Calculated properties

formula, space group, case, method, remark, ⁹¹Zr anisotropic hyperfine coupling constant b (A∥ = a + 2b) [MHz]
monoclinic ZrO2, P21/c, "Ca on Zr's site next to Ti on Zr's site, charge -1, spin 1/2, about C1 symmetry, nucleus: Zr with 7 O at 1.99 to 2.35 Å, 2.19 Å from the atom with the most spin", r²SCAN on HSE06 geometries, this charge is never the stable one; the isotropic part lacks core polarization; in a test radical the isotropic part was over 25% off the all-electron value, -0.61
ZrSiO4, "I4_1/amd, no. 141", "aluminum incorporated on the silicon sublattice paired with hydrogen at an interstitial site (Al_Si–H_i), charge +1, spin 1/2, about C1 symmetry, nucleus: Zr with 8 O at 2.06 to 2.32 Å, 2.23 Å from the atom with the most spin", r²SCAN on HSE06 geometries, the isotropic part lacks core polarization; in a test radical the isotropic part was over 25% off the all-electron value, 0.47